Calculated properties

When the complex formed by a S dopant on a C site and a Ti dopant on a Si site in 4H-carborundum (P6₃mc, #186) (4H, charge state +1, S = 1/2, C(k) and Si(k) sites, approx. Cs symmetry) is calculated with HSE06 (remark: not fully relaxed), the net spin on all the C atoms is 0.11 electrons, the net spin on all the S atoms is 0.03 electrons, the net spin on all the Si atoms is 0.12 electrons and the net spin on all the Ti atoms is 0.75 electrons.